Computed values

According to r²SCAN, a-ZrO₂ covered by Y₃Cd (remark: a learned potential made the glass; this method failed a lab check: effective work function on HfO₂) has an effective work function of 3.620 eV.
At the r²SCAN level, a-HfSiO₄ covered by Ti (remark: a learned potential made the glass; this method failed a lab check: effective work function on HfO₂) shows an effective work function of 3.922 eV.
According to r²SCAN, RhW on amorphous SiO2 (remark: a learned potential made the glass) has an effective work function of 4.357 eV, a work function of the parted electrode of 4.451 eV and a unrelaxed work of separation of 0.924 J/m².
According to r²SCAN, a-ZrO₂ covered by TaW (remark: a learned potential made the glass; this method failed a lab check: effective work function on HfO₂) has an effective work function of 3.965 eV.
At the r²SCAN level, a-Al₂O₃ covered by Ni₃Mn (remark: a learned potential made the glass; this method failed a lab check: effective work function on HfO₂) shows an effective work function of 4.429 eV.
According to r²SCAN, a-HfO₂ covered by W₃Bi (remark: a learned potential made the glass; this method failed a lab check: effective work function on HfO₂) has an effective work function of 4.206 eV.
According to r²SCAN, a-ZrO₂ covered by crystalline Cr₃Mo (remark: a learned potential made the glass; this method failed its lab check) has an effective work function of 3.883 eV.
At the r²SCAN level, Hf3Zn on amorphous HfO2 (remark: a learned potential made the glass; this method failed a lab check: effective work function on HfO₂) shows an effective work function of 3.554 eV.
According to r²SCAN, a-HfO₂ covered by crystalline Ag, interfacial oxygen 4.5 nm⁻² (remark: a learned potential made the glass; this method failed its lab check) has an effective work function of 6.212 eV.
According to r²SCAN, a-ZrO₂ covered by largely disordered Ba₃Pt, interfacial oxygen 2 nm⁻² (remark: a learned potential made the glass; this method failed its lab check) has an effective work function of 3.382 eV.
At the r²SCAN level, a-ZrO₂ covered by Nb₃Zr (remark: a learned potential made the glass; this method failed a lab check: effective work function on HfO₂) shows an effective work function of 3.768 eV.
At the r²SCAN level, a-HfSiO₄ covered by NiSc (remark: a learned potential made the glass; this method failed a lab check: effective work function on HfO₂) shows an effective work function of 3.752 eV.
According to r²SCAN, a-HfSiO₄ covered by crystalline PdRu (remark: a learned potential made the glass; this method failed its lab check) has an effective work function of 5.091 eV.
According to r²SCAN, Sn3Pt on amorphous HfO2 (remark: a learned potential made the glass; this method failed a lab check: effective work function on HfO₂) has an effective work function of 4.273 eV.
At the r²SCAN level, crystalline W3HfC4 on amorphous HfO2 (remark: a learned potential made the glass; this method failed its lab check) shows an effective work function of 3.913 eV.
At the r²SCAN level, crystalline Ni on amorphous ZrO2 with 2 O/nm² between them (remark: a learned potential made the glass; this method failed its lab check) shows an effective work function of 4.791 eV.